PET-MAD-S 1.6 (machine-learned potential) run on F2H4K3Sc (P-1, triclinic) (remark: doubtful: the cell and its end members may not have kept one structure) finished: ΔE_mix vs. C2/m K3ScF6 and C2/m K3ScH6 = -9.759 meV/atom